{"compound": "Ca4CdSn2", "space_group": "R-3m", "method": "DFT-LDA", "density of states within about 0.2 eV of the Fermi level [states/eV per atom]": 0.184}
{"compound": "Si3C2", "space_group": "I-4m2", "method": "DFT (PBEsol)", "density of states within about 0.2 eV of the Fermi level [states/eV per atom]": 0.410}
{"compound": "tetragonal BaCo₂Ge₂", "space_group": "I4/mmm, No. 139", "method": "WC", "density of states within about 0.2 eV of the Fermi level [states/eV per atom]": 0.422}
{"compound": "RaCr2Bi2", "space_group": "I4/mmm", "method": "EV93", "density of states within about 0.2 eV of the Fermi level [states/eV per atom]": 0.571, "largest spin moment on one atom [μB]": 3.565}